DFT results

C incorporated on the N sublattice adjacent to P incorporated on the Si sublattice in beta-Si3N4 (net charge 0, at the N lattice position having 3 Si atoms 1.73 to 1.74 Å away) was studied in DFT-r2SCAN (remark: such values missed their lab check), where its Si 2p XPS binding energy shift from the pristine host (initial-state approximation, one atom 3.6 Å away from the defect center) equals 0.19 eV and its N 1s XPS binding energy shift from the pristine host (initial-state approximation, one atom 3.7 Å away from the defect center) equals -0.13 eV.
Ge on Si's site next to interstitial F in diamond cubic Si [Fd-3m] (charge +1) was studied in DFT-r2SCAN (remark: such values missed their lab check; one k-point can split like atoms by about 0.3 eV; the frozen core may make Si's shifts 10 to 20% too large), where its Si 2p core-electron binding energy shift ΔCEBE referenced to defect-free bulk (initial-state model, mean of 2 atoms at a distance of 4.0 Å from the defect centre) equals 0.34 eV, its Si 2p BE(defective) − BE(pristine), initial state only, 2-atom mean for the lower-valued of 2 kinds of site at 4.6 Å from the defect centre equals 0.26 eV, its initial-state chemical shift of the silicon 2p binding energy, referenced to the perfect lattice, for the atom with the higher value of 2 distinct kinds lying 4.6 Å from the centre of the defect equals 0.34 eV, its Si 2p core-electron binding energy shift ΔCEBE referenced to defect-free bulk (initial-state model, mean of 2 atoms at a distance of 4.9 Å from the defect centre) equals 0.22 eV, its initial-state ΔE_B(Si 2p), defective minus perfect crystal, for a single atom 5.3 Å from the defect centre (lower signed value of 2 site types there) equals 0.16 eV and its initial-state chemical shift of the silicon 2p binding energy, referenced to the perfect lattice, for the atom with the higher value of 2 distinct kinds lying 5.3 Å from the centre of the defect equals 0.34 eV.
Interstitial O adjacent to interstitial O in 4H-SiC (polytype 4H, defect charge 0, C position with 4-fold Si coordination at 1.88-1.90 Å) was studied in DFT-r2SCAN (remark: such values missed their lab check), where its Si 2p core-electron binding energy shift ΔCEBE referenced to defect-free bulk (initial-state model, mean of 2 atoms at a distance of 3.0 Å from the defect centre) equals 0.10 eV, its C 1s core-electron binding energy shift ΔCEBE referenced to defect-free bulk (initial-state model, mean of 2 atoms at a distance of 3.0 Å from the defect centre) equals -0.23 eV, its C 1s core-electron binding energy shift ΔCEBE referenced to defect-free bulk (initial-state model, mean of 2 atoms at a distance of 3.1 Å from the defect centre) equals 0.34 eV, its C 1s core-electron binding energy shift ΔCEBE referenced to defect-free bulk (initial-state model, mean of 2 atoms at a distance of 3.5 Å from the defect centre) equals 0.01 eV and its C 1s XPS binding energy shift from the pristine host (initial-state approximation, one atom 3.8 Å away from the defect center) equals 0.51 eV.
P incorporated on the Si sublattice adjacent to Zr incorporated on the Si sublattice in quartz (SiO2) [P3221] (defect charge of +1) was studied in DFT-r2SCAN (remark: such values missed their lab check), where its Si 2p XPS binding energy shift from the pristine host (initial-state approximation, one atom 4.3 Å away from the defect center) equals 0.43 eV, its Si 2p XPS binding energy shift from the pristine host (initial-state approximation, one atom 4.5 Å away from the defect center) equals 1.17 eV and its O 1s XPS binding energy shift from the pristine host (initial-state approximation, one atom 5.0 Å away from the defect center) equals 0.75 eV.
P incorporated on the Si sublattice in zircon-type HfSiO4 (defect charge of +1) was studied in DFT-r2SCAN (remark: such values missed their lab check; the frozen core may make Si's shifts 10 to 20% too large), where its Si 2p XPS binding energy shift from the pristine host (initial-state approximation, one atom 3.6 Å away from the defect center) equals 0.27 eV.
Rh incorporated on the Si sublattice in zinc-blende SiGe (atomically ordered alloy, defect with charge q = -1) was studied in DFT-r2SCAN (remark: such values missed their lab check; metastable, as the same atoms form a lower defect; one k-point can split like atoms by about 0.3 eV; the frozen core may make Si's shifts 10 to 20% too large), where its Si 2p BE(defective) − BE(pristine), initial state only, 2-atom mean for the lower-valued of 2 kinds of site at 3.7 Å from the defect centre equals -0.32 eV, its average initial-state Si 2p core-level shift (CLS, binding-energy scale) from pristine bulk for 2 atoms in the shell 3.7 Å from the defect center, higher in value of the shell's 2 environments equals -0.25 eV, its Si 2p core-electron binding energy shift ΔCEBE referenced to defect-free bulk (initial-state model, mean of 2 atoms at a distance of 3.9 Å from the defect centre) equals -0.25 eV, its Si 2p core-electron binding energy shift ΔCEBE referenced to defect-free bulk (initial-state model, mean of 2 atoms at a distance of 4.0 Å from the defect centre) equals -0.28 eV, its Si 2p BE(defective) − BE(pristine), initial state only, 2-atom mean for the lower-valued of 2 kinds of site at 4.1 Å from the defect centre equals -0.46 eV and its average initial-state Si 2p core-level shift (CLS, binding-energy scale) from pristine bulk for 2 atoms in the shell 4.1 Å from the defect center, higher in value of the shell's 2 environments equals -0.35 eV.
A N-on-O antisite adjacent to an O vacancy defect in sinoite (Si2N2O) (defect charge of +1) was studied in DFT-r2SCAN (remark: such values missed their lab check; the frozen core may make Si's shifts 10 to 20% too large), where its Si 2p core-electron binding energy shift ΔCEBE referenced to defect-free bulk (initial-state model, mean of 2 atoms at a distance of 2.0 Å from the defect centre) equals -0.45 eV and its Si 2p core-electron binding energy shift ΔCEBE referenced to defect-free bulk (initial-state model, mean of 2 atoms at a distance of 2.7 Å from the defect centre) equals 1.17 eV.
An O vacancy defect adjacent to a Zr vacancy defect in ZrSiO4 [I41/amd] (defect charge of -2) was studied in DFT-r2SCAN (remark: such values missed their lab check), where its Si 2p XPS binding energy shift from the pristine host (initial-state approximation, one atom 3.3 Å away from the defect center) equals -0.84 eV, its initial-state ΔE_B(O 1s), defective minus perfect crystal, for a single atom 3.4 Å from the defect centre (lower signed value of 2 site types there) equals -1.54 eV, its average initial-state O 1s core-level shift (CLS, binding-energy scale) from pristine bulk for 2 atoms in the shell 3.4 Å from the defect center, higher in value of the shell's 2 environments equals -0.45 eV, its Si 2p XPS binding energy shift from the pristine host (initial-state approximation, one atom 3.5 Å away from the defect center) equals 0.09 eV, its O 1s XPS binding energy shift from the pristine host (initial-state approximation, one atom 3.5 Å away from the defect center) equals 0.10 eV and its O 1s XPS binding energy shift from the pristine host (initial-state approximation, one atom 5.2 Å away from the defect center) equals 0.76 eV.